clean (110) facet of Mo, MoCl5 adsorbed on a full inhibitor layer of pyridine (bound by pyridine → C5H4N* + ½ H2; 4.6 per nm²), 1.54 nm² cell by optB88-vdW//r2SCAN+rVV10 (remark: not checked against measurements; the adsorbed precursor is ionized, so this holds only at about one per cell) → energy of molecular adsorption, with negative values meaning bound -2.28 eV
breaking of the Ga-N bond in a cluster model of GaN, GaCl2(H2O)-NH2, on reaction with H3PO4 in the aqueous phase, 3 further explicit waters, etchant at 1 mol/L, a path on which the metal first binds the new group by B3LYP-D4/C-PCM (remark: this method missed its lab check; the metal has fewer neighbors than in many solids, so may react far more easily than its film; the metal may hold too few waters; ωB97M-V's barriers on metals are below measured ones) → free energy difference at 25 °C between the two points that fix the ωB97M-V barrier (upper minus lower) 59.8 kJ/mol
Pt(111) at a terrace loading of 0.9 F/nm², etch step *PtF2 + *F → PtF3(g) (the Pt is an adatom, and takes F from the terrace), 1.07 nm² cell by rev-vdW-DF2//r2SCAN+rVV10 (remark: not checked against measurements; its electronic state is in doubt; the open-shell product is less sure) → reaction energy to the separated products 3.02 eV, energy to desorb the gaseous product 3.40 eV
tetragonal P42/nmc ZrO2 with Mg substituting 6.25% of the cation sites and charge-compensating vacancies on 3.12% of the O sites, clamped to the polar phase's (001) plane at 0% biaxial strain, in its own lowest orientation, one quasi-random Zr30Mg2O62 cell by r2SCAN+rVV10 (remark: the tetragonal cell is distorted, and is tetragonal only on average) → average Z*_Born(Mg) 2.25 e, average Z*_Born(Zr) 5.33 e, average Z*_Born(O) -2.65 e
β-Si3N4(0001) with 6.0 OH and 6.0 NH per nm², etch step (*N)2(*NH)Si(OH) + HF(g) → (*N)(*NH)SiF(OH) + *NH (HF breaking the Si-N back bond (to *N), with a neighbouring group of the surface as the proton's relay), 1.50 nm² cell by HSE06-D3(BJ)//r2SCAN+rVV10 (remark: not checked against measurements; the surface is metastable, as it has a lower form) → pre-reaction adsorption energy (negative = favorable) -0.52 eV, reaction energy from separated reactants to product 0.23 eV, net energy change from non-interacting reactants to product at the preferred site among those tested -0.16 eV
θ-TaN(0001), with a full layer of NH in the places of the next N, surface Ta atom (bonded to 6 N; 1.2 Å below the surface's top heavy atom; one of 12 alike) by r2SCAN+rVV10 (remark: an idealized termination) → Ta-N bond length (min) 2.09 angstrom, d_max(Ta–N) 2.24 angstrom
OH-functionalized amorphous SiO2 at 4.1 OH/nm², etch step (*O)2SiF2 + CHF3(g) → (*O)SiF3 + *OCHF2 (CHF3 breaking the Si-O back bond; once the site has reacted with 1 HF), at the Si that starts bonded to F at 1.57, F at 1.58, O at 1.60 and O at 1.61 Å, whose 1.61 Å bond breaks, 1.45 nm² cell by HSE06-D3(BJ)//r2SCAN+rVV10 (remark: one patch of a glass that a learned potential made; one site of one small amorphous model; the saddle may be that of another motion; the surface is metastable, as it has a lower form) → theoretical energy gap Eg of the thin slab with its surface states at the transition state 3.91 eV
solid B3N3H6 (SMILES B1NBNBN1), molecular crystal, space group P43212, 4 formula units per primitive cell by r2SCAN-D4//rev-vdW-DF2 (remark: the same calculation in rev-vdW-DF2 missed its lab check on differences between like compounds) → sublimation energy excluding zero-point and thermal contributions 52.1 kJ/mol, Δ_subH at 298 K 47.4 kJ/mol, D4 term of the sublimation energy excluding zero-point and thermal effects 27.4 kJ/mol